{"formula": "cubic Nb-Fe compound Nb3Fe", "sg": "Pm-3n, cubic", "xc": "DFT-r2SCAN", "remark": "metallic, and in good metals electrons carry most of the heat", "Pugh ratio (K/G)": 2.31, "longitudinal wave velocity [km s⁻¹]": 5.70, "speed of sound (transverse waves) [km s⁻¹]": 2.99, "average sound speed v_avg [km s⁻¹]": 3.34, "θ_Debye [K]": 390, "minimum lattice thermal conductivity [W m⁻¹ K⁻¹]": 1.0}
{"formula": "monoclinic C15H22O", "sg": "P2_1, monoclinic", "xc": "r2SCAN+rVV10", "Pugh ratio (K/G)": 2.57, "longitudinal wave velocity [km s⁻¹]": 3.91, "speed of sound (transverse waves) [km s⁻¹]": 1.98, "average sound speed v_avg [km s⁻¹]": 2.22, "θ_Debye [K]": 330, "minimum lattice thermal conductivity [W m⁻¹ K⁻¹]": 1.1}
{"formula": "Sc3SbTe2", "sg": "C2/c", "xc": "r2SCAN+rVV10", "remark": "metallic, and in good metals electrons carry most of the heat", "Pugh ratio (K/G)": 1.81, "longitudinal wave velocity [km s⁻¹]": 4.63, "speed of sound (transverse waves) [km s⁻¹]": 2.61, "average sound speed v_avg [km s⁻¹]": 2.91, "θ_Debye [K]": 295, "minimum lattice thermal conductivity [W m⁻¹ K⁻¹]": 0.64}
{"formula": "tetragonal Ba4As2P", "sg": "I-42d, tetragonal", "xc": "r2SCAN+rVV10", "remark": "metallic, and in good metals electrons carry most of the heat", "Pugh ratio (K/G)": 2.44, "longitudinal wave velocity [km s⁻¹]": 3.30, "speed of sound (transverse waves) [km s⁻¹]": 1.70, "average sound speed v_avg [km s⁻¹]": 1.90, "θ_Debye [K]": 174, "minimum lattice thermal conductivity [W m⁻¹ K⁻¹]": 0.35}